Q: What does PBE0-D3(BJ)//ωB97X-D3(BJ) give for the gas-phase dissociative ionization e⁻ + MeCH=NH → CH2CHNH⁺ (rearranged) + H + 2 e⁻ (parent molecule: ethanimine)?
A: The minimum energy thermochemically required for the reaction at 0 K is 11.92 eV.

Q: What does ωB97M-V without VV10//ωB97X-D3(BJ) give for gaseous ZrEt (name: ethylzirconium) (remark: not checked against measurements; a ground state's spin is unsure)?
A: The mean static electronic polarizability ⟨α⟩ is 20.9 Å3.

Task: estimate the r²SCAN on HSE06 geometries result for Al on Si's site next to interstitial H in α-quartz SiO2 [P3221] (charge +1, spin 1/2, about C1 symmetry, nucleus: O with 1 Si at 1.67 Å and 1 Al at 1.76 Å, with the most spin) (remark: HSE06, which gave the structure, may spread the hole too far; in a test radical the isotropic part was over 25% off the all-electron value).
Answer: ¹⁷O hyperfine coupling (Axx + Ayy + Azz)/3 -50.3 MHz and ¹⁷O dipolar hyperfine coupling T (A∥ = a_iso + 2T) -68.4 MHz

Task: estimate the HSE06 hybrid DFT result for Cr on Ga's site in zinc-blende GaAs [F-43m] (remark: this method missed its lab check on levels).
Answer: emission linewidth at room temperature for electron capture by the 0 charge state 0.22 eV

Q: What does detailed balance with unit sticking on r²SCAN+rVV10//rev-vdW-DF2 give for RuF4 on Ru(0001) (remark: the same calculation in rev-vdW-DF2 missed its lab check on binding energies; some starts fell apart, so it may be short-lived)?
A: The log10 of the desorption rate constant in s⁻¹ at 200 °C is -26.6, the log10 of the desorption rate constant in s⁻¹ at 300 °C is -18.8 and the log10 of the desorption rate constant in s⁻¹ at 400 °C is -13.4.

Task: estimate the harmonic transition-state theory on r²SCAN+rVV10//rev-vdW-DF2 result for the reaction AlH(N(CH3)3)* → AlH* + N(CH3)3* on Al/Ni-terminated NiAl(110) (remark: the same calculation in rev-vdW-DF2 missed its lab check on barriers).
Answer: log10 of the forward rate constant in s⁻¹ at 200 °C 5.7, log10 of the forward rate constant in s⁻¹ at 300 °C 7.1, log10 of the forward rate constant in s⁻¹ at 400 °C 8.0 and log10 of the reverse rate coefficient in s⁻¹ per surface site at 300 °C, for unit coverages of the reacting species 7.9

Task: estimate the RPBE on rescaled r²SCAN geometries result for the substitutional S-S pair on Cu sites in Cu [Fm-3m, no. 225] (108-atom host supercell) (remark: not checked against measurements; the two sharing one site, which wasn't tried, may be lower; the interaction reaches far, so further shells and periodic images may matter; only an order of magnitude, with no vibrational entropy).
Answer: equilibrium log₁₀[c_pair/(c1 c2)] in dilute solution at 100 °C (c1 and c2 for unpaired atoms, all concentrations per host atom) 5.3 and equilibrium log₁₀[c_pair/(c1 c2)] in dilute solution at 400 °C (c1 and c2 for unpaired atoms, all concentrations per host atom) 3.3

Q: What does HISS give for the Pb_Ga defect in GaN (spin magnetic moments of 1 and 0 μB in charge states 0 and -1, respectively) (remark: such values missed their lab check)?
A: The vertical optical ionization energy, electron to the conduction band, initial charge state -1 is 1.29 eV and the Eem^vert (h⁺ capture, initial q = -1) is 2.77 eV.

Task: estimate the ωB97M-V//ωB97X-D3(BJ) result for the gas-phase reaction Hf(N(CH3)2)3Cp + HOSiH2OSiH2OH → Hf(OSiH2OSiH2OH)(N(CH3)2)3 + CpH (second reactant: a molecular model of a pair of neighbouring silanols; surface modeled: silica) (remark: another of the model's groups binds in the highest saddle, which may lie too low).
Answer: Eckart transmission coefficient for the highest-energy transition state at 100 °C 2.4, Eckart transmission coefficient for the highest-energy transition state at 200 °C 1.8, Eckart transmission coefficient for the highest-energy transition state at 300 °C 1.5 and Eckart transmission coefficient for the highest-energy transition state at 400 °C 1.4

Q: What does RPBE//r²SCAN+rVV10 give for the reaction pyrrole → NC4H4* + H* (by N-H scission) on clean W(110) surface (1.13 nm² surface unit cell) (remark: not checked against measurements)?
A: The ΔE, separated reactants → adsorbed products is -1.21 eV.

Q: What does r2SCAN meta-GGA give for a Zn atom (neighbours O at 1.96, 1.96, 2.00 and 2.12 Å; H at 1.93 Å; nearest metal Ga at 2.83 Å; 1.93 Å from the defect) at interstitial H (charge 0; as H on metal; nearest metals Zn at 1.9 Å, Ga at 2.2 Å, Ga at 2.8 Å, Ga at 2.9 Å and Ga at 3.0 Å) in amorphous GaZnO_x (Ga/Zn = 5/1) (remark: a learned potential made the glass; the isotropic part lacks core polarization; this form is never the stable one in HSE06)?
A: The isotropic HFCC of ⁶⁷Zn is -36.8 MHz, the principal ⁶⁷Zn HFCC (smallest in magnitude) is -28.6 MHz, the ⁶⁷Zn hyperfine coupling Ayy (intermediate-magnitude principal value) is -37.0 MHz and the ⁶⁷Zn hyperfine principal value (largest in magnitude) is -44.8 MHz.

Task: estimate the r²SCAN ΔSCF on r²SCAN+rVV10 geometries result for an N atom (in C6H18HfN3; bonded to 2 C and Hf) of the adsorbed product of the step O-H* + HfCp(NMe2)3 → O-Hf(NMe2)3* + CpH on hydroxylated monoclinic HfO2(-111), with 2.3 terminal OH and 2.3 bridging OH per nm² (coverage 0.76 per nm²) (remark: its lab check passed, but had no case like this; the product may have lower forms).
Answer: N 1s binding energy (referenced to the vacuum level of the adsorbate-free surface, calibrated to one measured line) 402.69 eV

Q: What does HISS give for interstitial molecular O2 in amorphous gallium zinc oxide (Ga:Zn = 1:5) (mean of sites neighboring voids, εF at the CBM, chemical potential set by O2 gas) (remark: a learned potential made the glass; not checked against measurements, and a related check on crystals missed; without dispersion)?
A: The formation energy at charge 0 is 0.83 eV, the formation energy at charge -1 is -0.58 eV and the formation energy at charge -2 is -1.68 eV.

Q: What does ωB97X-D3(BJ) give for gaseous Hf(NH2NH)Cl3?
A: The dipole moment is 5.49 D.

Q: What does r²SCAN+rVV10//rev-vdW-DF2 give for SiH3OC(CH3)(CHC(CH3)(O))_ads → acac_ads + SiH3_ads on IrSi(011) (Si termination, b < a < c) (acac: acetylacetonate) (remark: the same calculation in rev-vdW-DF2 missed its lab check; the path may rise further; it probably has a faster way to split; only an estimate, as no saddle converged; further bonds break past the saddle)?
A: The transition-state energy relative to the gas-phase reactant is -1.20 eV.

Task: estimate the optB88-vdW//rev-vdW-DF2 result for SiBr3I* → SiBr3* + I* on the Si-terminated (10-11) surface of hexagonal MoSi2 (remark: not checked against measurements; the surface itself rearranges).
Answer: reaction energy for separately adsorbed reactants and products -1.15 eV

Q: What does rev-vdW-DF2 on r²SCAN+rVV10 geometries give for one HF molecule in borophosphosilicate glass with three B and two P to 14 Si (modelled as Si28B6P4O75) (at one cell's bottleneck, centred 2.22 Å from the nearest atom of the undisturbed glass, closest contact H to O 2.35 Å) (remark: not checked against measurements; the glass is a bond-switching model; for the intact gas, which may also react with the glass)?
A: The activation energy of permeability (peak of the lowest-barrier path across the glass, gas-phase reference) is -0.02 eV and the Ea for diffusion (highest transition state on the easiest route through the glass vs. the most stable site) is 0.51 eV.

Q: What does r²SCAN+rVV10 give for a neutral Sb atom on Ge's site in clean Ge(001)-2×1 (1.28 nm² cell) (remark: this method missed its lab check)?
A: The ΔE_seg (L9 → L1, surface layer), <0 favourable is -1.22 eV, the ΔE_seg (L9 → L2), <0 favourable is -0.60 eV, the segregation energy from the ninth to the third atomic layer (between the dimer rows), negative if favourable is -0.42 eV, the third-layer segregation energy under a dimer row, referenced to the ninth layer, negative if favourable is -0.37 eV, the E(layer 4, between dimer rows) − E(layer 9) is -0.36 eV and the E_seg(9→4), site below a dimer row, negative = favourable is -0.32 eV.

Task: estimate the r2SCAN meta-GGA result for an O atom (bonded to 1 Ga and 3 Zn; 3.39 Å from the defect) at interstitial H (charge -1; as H on metal; nearest metals Zn at 1.6 Å, Zn at 1.7 Å, Ga at 2.7 Å, In at 2.9 Å and In at 3.3 Å) in a-InGaZnO4 obtained at a quenching rate of 3 K ps⁻¹ (remark: such values missed their lab check; a learned potential made the glass; usually not the lowest form at this charge).
Answer: C_Q(¹⁷O) -2.59 MHz and EFG tensor asymmetry 0.38

Q: What does LAK on r²SCAN geometries give for an O atom (bonded to 1 In and 2 Ga; 3.27 Å from the defect) at interstitial H (charge +1; as a hydroxyl; nearest metals Ga at 2.5 Å, Ga at 2.5 Å, Ga at 2.7 Å, Ga at 3.3 Å and Ga at 3.5 Å) in amorphous In-Ga oxide (In:Ga = 1:2) (remark: such values missed their lab check; a learned potential made the glass)?
A: The C_Q(¹⁷O) is 4.70 MHz.

Task: estimate the transition-state theory on ωB97M-V//r²SCAN+rVV10 result for the reaction O-H* + O-Hf(NEtMe)3* → (O)2Hf(NEtMe)2* + HNEtMe (later ligand exchange; following O-H* + Hf(NEtMe)4 → O-Hf(NEtMe)3* + HNEtMe; the grafted Hf is bonded to one O and one OH of the surface) on hydroxylated (0001) slab of hexagonal La2O3 bearing 10.0 OH per square nanometer of surface (surface cell area 1.20 nm²) (remark: r2SCAN+rVV10 missed its lab check on barriers).
Answer: log10 k (k in s⁻¹) at 100 °C 10.3, log10 k (k in s⁻¹) at 200 °C 10.8, log10 k (k in s⁻¹) at 300 °C 11.2 and log10 k (k in s⁻¹) at 400 °C 11.4

Task: estimate the HSE06-D3//r²SCAN+rVV10 result for atomic O adsorbed on hydroxylated wurtzite ZnO(10-10), with 3.0 terminal OH, 3.0 bridging OH and 3.0 H2O per nm² (coverage 0.75 per nm², reacted: O2H (with OH from the surface, on Zn)) (remark: not checked against measurements; other products may be lower).
Answer: reactive chemisorption energy, gas-phase reference (negative = exothermic) -1.73 eV

Q: What does r²SCAN+rVV10 give for P21/c monoclinic ZrO2 with 6.25% La and 3.12% Ce cation-site substitution and 1.56% compensating O-site vacancies (zero external stress, random alloy modelled by one Zr29La2CeO63 SQS)?
A: The mean Born charge of lanthanum is 4.31 e, the mean Born charge of zirconium is 5.30 e, the mean Born charge of cerium is 5.50 e and the mean Born charge of oxygen is -2.66 e.

Q: What does HSE06 on r²SCAN geometries give for an In atom (with a share of the trapped electrons; neighbours O at 2.19, 2.25, 2.27, 2.31 and 2.34 Å; nearest metal In at 2.97 Å; 4.12 Å from the defect) at interstitial H (charge -1; as a hydroxyl; nearest metals In at 2.4 Å, In at 2.6 Å, In at 2.7 Å, In at 2.8 Å and Ga at 3.1 Å) in amorphous In-Ga oxide (In:Ga = 2:1) (remark: such values missed their lab check, which had only other elements; a learned potential made the glass; metals trap two of the electrons, and in HSE06 such forms are almost never as stable as charge +1; the sign means little, as η is near 1)?
A: The ¹¹⁵In NQCC (C_Q) is 164 MHz and the EFG tensor asymmetry is 0.84.